1. TiN(111) capped with a complete F layer in place of the next N layer, reaction F* + MoCl5 → Cl* + MoFCl4, surface cell area 0.93 nm², p = 10 Pa: transition-state theory on optB88-vdW//r²SCAN+rVV10 (remark: not checked against measurements; with estimated vibrations) E<sub>a</sub> for desorption of the gaseous product (Arrhenius, 250 °C) 0.63 eV, log10(k<sub>des</sub>/s⁻¹) of the gaseous product at 250 °C 11.9
2. OH-terminated amorphous HfO<sub>2</sub> (6.7 OH nm⁻²), reaction Si2H6 → SiH3* + SiH3*, surface cell area 1.19 nm², p = 10 Pa: transition-state theory on rev-vdW-DF2//r²SCAN+rVV10 (remark: this method missed its lab check on sticking probabilities; one patch of a glass that a learned potential made; other bonds change too; with estimated vibrations) log10 of the forward rate constant from the adsorbed state (s⁻¹) at 250 °C 3.3
3. ruthenium (0001) surface with an ordered (2×2) oxygen adlayer in hcp hollows at 1/4 monolayer coverage, reaction Hf(NMe2)4 → C8H23HfN4* + H* (by C-H scission, on the surface's metal atoms; Hf(NMe2)4 = tetrakis(dimethylamido)hafnium) at a full inhibitor layer of (dimethylamino)trimethylsilane (bound by SiMe3(NMe2) → SiC3H9* + C2H6N*; 1.1 per nm²), 1.76 nm² of surface per supercell: r²SCAN+rVV10 (remark: not checked against measurements; the inhibitors move aside, over an unknown barrier) transition-state energy relative to the separated reactants -0.02 eV, activation energy from the adsorbed state 1.01 eV, change in transition-state energy on inhibition, inhibited minus uninhibited, most favourable site on each surface 2.52 eV, ΔE<sub>rxn</sub> (separated reactants → adsorbed products) -1.49 eV
4. OH-terminated amorphous SiO<sub>2</sub> (4.1 OH nm⁻²), reaction C8H11O2Si* + H2O → C8H12O3Si + H* at a full inhibitor layer of trimethoxy(phenyl)silane (bound by SiPh(OMe)3 + H* → SiC8H11O2* + CH4O; 2.1 per nm²), surface cell area 1.45 nm², p = 10 Pa: transition-state theory on rev-vdW-DF2//r²SCAN+rVV10 (remark: r2SCAN+rVV10 missed its lab check on layers' densities and losses; a higher saddle may lie on the way; one patch of a glass that a learned potential made; the slab has a lower form) log10 of the net rate per site in s⁻¹ at 150 °C, ignoring competing reactions -10.8, log10 of the net rate per site in s⁻¹ at 250 °C, ignoring competing reactions -8.8, log10 of the net rate per site in s⁻¹ at 350 °C, ignoring competing reactions -7.4, log10 of the net rate per site in s⁻¹ at 450 °C, ignoring competing reactions -6.3
5. bare Cu(111), reaction [C2H3O2]* + CoCp(CO)2 → [C2H3O2]Co(C5H5)(CO)* + CO (CoCp(CO)2 = dicarbonyl(cyclopentadienyl)cobalt) at a full inhibitor layer of acetic acid (bound by AcOH → C2H3O2* + ½ H2; 6.7 per nm²), less one molecule per cell,, 1.48 nm² cell: r²SCAN+rVV10 (remark: its electronic state is in doubt) TS bond length of the reacting Co–O pair 2.00 Å, TS bond length of the reacting Co–C pair 2.87 Å
6. clean W(110) surface, reaction ZrCp(NMe2)3 → C11H22N3Zr* + H* (by C-H scission; ZrCp(NMe2)3 = (cyclopentadienyl)tris(dimethylamido)zirconium) at a full inhibitor layer of butanethiol (bound by BuSH → C4H9S* + ½ H2; 6.1 per nm²), less one molecule per cell,, surface cell area 1.48 nm², p = 10 Pa: transition-state theory on rev-vdW-DF2//r²SCAN+rVV10 (remark: not checked against measurements; from a constrained structure, not a true saddle; the reference layer relaxed to a lower form; with estimated vibrations) Arrhenius E<sub>a</sub> of the reaction from the adsorbed state at 250 °C 5.08 eV, log10 of the forward rate constant from the adsorbed state (s⁻¹) at 250 °C -41.0, log10 of the reaction probability per impingement at T = 250 °C -55.8
7. amorphous Al<sub>2</sub>O<sub>3</sub> slab terminated by 7.2 F per nm², reaction Ru(tmm)(CO)3 → Ru(tmm)(CO)2* + CO (Ru(tmm)(CO)3 = tricarbonyl(trimethylenemethane)ruthenium) at a full inhibitor layer of (dimethylamino)trimethylsilane (bound by SiMe3(NMe2) → SiMe3(NMe2)*; 0.9 per nm²), 1.11 nm² of surface per supercell: ωB97M-V//r²SCAN+rVV10 (remark: not checked against measurements; one patch of a glass that a learned potential made; the slab has a lower form) transition-state energy relative to the separated reactants 0.72 eV, activation energy from the adsorbed state 1.66 eV, change in transition-state energy on inhibition, inhibited minus uninhibited, most favourable site on each surface 0.22 eV, ΔE<sub>rxn</sub> (separated reactants → adsorbed products) 0.54 eV, ΔE, separated reactants → separated products 0.76 eV
8. a-MoO<sub>3</sub> surface (4.1 OH nm⁻²) representing the native oxide of molybdenum, reaction O-[C6H11]* + Hf(NMe2)4 → O-Hf(NMe2)3* + [C6H11]NMe2 (Hf(NMe2)4 = tetrakis(dimethylamido)hafnium) at a full inhibitor layer of 3-hexyne (bound by hexyne + H* → C6H11*; 2.7 per nm²), less one molecule per cell,, 1.46 nm² of surface per supercell: optB88-vdW//r²SCAN+rVV10 (remark: not checked against measurements; one patch of a glass that a learned potential made) ΔE<sub>rxn</sub> (separated reactants → adsorbed products) -1.91 eV, ΔE, separated reactants → separated products -1.22 eV
9. disordered RuO<sub>2</sub> layer on Ru(0001), with 3.8 OH per nm² (a model of ruthenium's native oxide), reaction C5H7O2* + H2 → Hacac + H* at a full inhibitor layer of acetylacetone (enol) (bound by Hacac + OH* → C5H7O2* + H2O; 2.5 per nm²), surface cell area 1.57 nm², p = 10 Pa: transition-state theory on r²SCAN+rVV10 (remark: this method missed its lab check on layers' densities and losses; may be too slow, as its settled product isn't used; one patch of a glass that a learned potential made) Arrhenius E<sub>a</sub> of the reaction from the adsorbed state at 250 °C 1.40 eV, base-10 logarithm of the Arrhenius A factor for reaction from the adsorbed precursor state in s⁻¹ at 250 °C 12.5, log10 of the forward rate constant from the adsorbed state (s⁻¹) at 250 °C -1.0, log10 of the rate constant of the reverse reaction in s⁻¹ at 250 °C 5.1, E<sub>a</sub> for desorption of the gaseous product (Arrhenius, 250 °C) 1.61 eV, log10(ν<sub>des</sub> / s⁻¹) of the gaseous product at 250 °C 17.9
10. OH-terminated hexagonal La<sub>2</sub>O<sub>3</sub>(0001) at a coverage of 10.0 OH nm⁻², bis(ethylcyclopentadienyl)ruthenium adsorbed on a full inhibitor layer of aniline (bound by aniline + OH* → C6H6N* + H2O; 3.3 per nm²), 1.20 nm² of surface per supercell: transition-state theory on ωB97M-V//r²SCAN+rVV10 (remark: not checked against measurements; the slab has a lower form; the surface has many forms, and lower ones may exist; with estimated vibrations) activation energy for molecular desorption from the Arrhenius equation at 250 °C 0.80 eV, log10[k<sub>des</sub>,mol (s⁻¹)] at 150 °C 8.7, log10[k<sub>des</sub>,mol (s⁻¹)] at 250 °C 10.5, log10[k<sub>des</sub>,mol (s⁻¹)] at 350 °C 11.7
11. amorphous WO3 with 4.1 OH per nm² (a model of tungsten's native oxide), carrying the product of Mo(PhEt)2 → Mo(PhEt)* + PhEt, reaction Mo(PhEt)* + H2 → MoH(PhEt·H)*, 1.46 nm² of surface per supercell: optB88-vdW//r²SCAN+rVV10 (remark: not checked against measurements; one patch of a glass that a learned potential made; the precursor's own reaction is doubtful) ΔE<sub>rxn</sub> (separated reactants → adsorbed products) 0.03 eV